Simulation summary

| Crystal | Symmetry | System | Functional | Remark | Result |
|---|---|---|---|---|---|
| (100) CaAlSiN₃ surface | P2₁ | 4.9 Å film | N12-SX | - | E_vac − E_CBM 1.03 eV |
| Mn4Co8Pb3Sb | Pm-3m | - | PBEsol | - | ΔE_f 0.15 eV atom⁻¹ |
| Nb₂W | - | (001) film, about 10 Å thick, with Ta for the outermost Nb | PBEsol | - | calculated E_g 0.00 eV |
| HfTiGe | P4/nmm | neutral O interstitial, 24-atom cell, from the pure elements | BLYP | doubtful: it includes the strain energy of another functional's geometry | energy of formation -4.12 eV |
| TiAu₈ | I4/mmm | Au-site Pd (next to 11 Au and 1 Ti), 1 in 24 | r2SCAN | - | unit-cell edge length a 8.858 Å; lattice constant c 3.965 Å; average bond length at the dopant site (12 nearest neighbors) 2.902 Å; atomic volume change ΔΩ/Ω_0 -0.641 % |
| Ga₃AlSb₃As | Amm2 | - | MACE-MPA-0 (machine-learned potential) | - | ΔE_f -0.19 eV atom⁻¹ |
| MnNi₃Sn₈ | P422 | - | PBEsol | - | average DOS within approximately ±0.4 eV of the Fermi level 0.557 states/eV per atom; spin polarisation of the electronic states near the Fermi level -18.22 %; largest local magnetic moment (spin contribution) 2.424 Bohr magnetons; formation energy referenced to the I4/mcm phases of NiSn₂ and MnSn₂ 15.93 meV atom⁻¹ |
| (010) CaAl₂O₄ surface | P2₁/m | 5.7 Å film | PBEsol | - | ionization potential 5.47 eV |
| MnCo₅Ga₂ | I4/mmm | - | GAM | - | average DOS within approximately ±0.2 eV of the Fermi level 0.681 states/eV per atom; spin polarisation of the electronic states near the Fermi level -38.10 %; largest local magnetic moment (spin contribution) 3.285 Bohr magnetons |
| (010) Mg₃SSe₂ surface | Cc | 6.2 Å film | HSE06 | - | ionization potential 6.53 eV |
| In₃SbTe₂ | Immm | - | HSE06 | - | calculated E_g 0.00 eV |
| VPO₅ | P4/nmm | - | LDA (VWN) | - | calculated E_g 1.48 eV |